DFT results

F₃O₃RbTl₂W (R3) was studied in r2SCAN+rVV10, where its density ρ equals 7.22 g/cm^3 and its energy of cohesion equals 4.84 eV/atom.

Within DFT-r2SCAN, BiAsTeS2 (P21/c) is found to have a density ρ of 5.52 g/cm^3, a formation energy ΔEcp relative to the most competing phases of 50 meV atom⁻¹ and an energy of cohesion of 2.87 eV/atom.

Experimentally, MnO4Ti2 (Fd-3m) has a density of 4.48 g/cm³ (spinel, X-ray density). Within DFT-r2SCAN, MnO₄Ti₂ spinel is found to have a density ρ of 4.56 g/cm^3, a formation energy ΔEcp relative to the most competing phases of 39 meV atom⁻¹, an energy of cohesion of 6.24 eV/atom and a Fermi-level density of states of 0.44 per eV per atom.

Within r2SCAN+rVV10, HgO₂Tl₂ (P3̄m1) is found to have a density ρ of 9.52 g/cm^3, a formation energy ΔEcp relative to the most competing phases of 38 meV atom⁻¹ and an energy of cohesion of 2.81 eV/atom.